{"formula": "TaV3", "sg": "Fm-3m", "xc": "GGA-PBEsol", "formation energy [eV/atom]": 0.05}
{"formula": "WO3 (tungstic oxide)", "sg": "P21/c", "xc": "r2SCANh", "formation energy [eV/atom]": -2.27, "experiment": "WO3 (yellow, P21/c): formation enthalpy = -200.8 kcal/mol (298 K)"}
{"formula": "InTaSe2", "sg": "P-6m2", "xc": "r2SCAN+rVV10", "formation energy [eV/atom]": -0.75}
{"formula": "NbAs (niobium monoarsenide)", "sg": "Pnma", "xc": "r²SCAN", "formation energy [eV/atom]": -0.72}
{"formula": "HfF4 (hafnium(IV) fluoride)", "sg": "P42/m", "xc": "r2SCAN0", "formation energy [eV/atom]": -4.20, "experiment": "HfF4 (monoclinic, C2/c): formation enthalpy = -4.002 eV/atom (298 K)"}
{"formula": "dolomite calcium magnesium dicarbonate", "xc": "r2SCAN+rVV10", "formation energy [eV/atom]": -2.37, "experiment": "formation enthalpy = -2326.3 kJ/mol (298.15 K)"}
{"formula": "CuAl5Se8", "sg": "F-43m", "xc": "HSEsol", "formation energy [eV/atom]": -0.95}
{"formula": "Ti3MnCo4", "sg": "Im-3m", "xc": "r²SCAN", "formation energy [eV/atom]": -0.38}